r²SCAN predicts that fluorine diffusion along the CSL heterointerface of Rh(111) and N-terminated TaN(0001) in the WC structure (16:13 surface unit cells, twist angle 13.9°, in-plane strain in TaN of 1.5% and 1.5%) (remark: this method missed its lab check; an idealized interface) has a migration barrier of the pair of substitutional F and a vacancy on Rh sites (along [-101]) of 1.98 eV and a migration barrier of the pair of substitutional F and a vacancy on Rh sites (along [1-21]) of 1.98 eV.

r²SCAN gives F diffusion along the Σ5 (001) twist grain boundary in fcc Rh (remark: this method missed its lab check) a migration barrier of the pair of substitutional F and a vacancy on Rh sites (along [310]) of 1.16 eV, a migration barrier of the pair of substitutional F and a vacancy on Rh sites (along [-130]) of 1.14 eV, a migration barrier of the interstitial F (along [310]) of 0.89 eV and a migration barrier of the interstitial F (along [-130]) of 0.89 eV.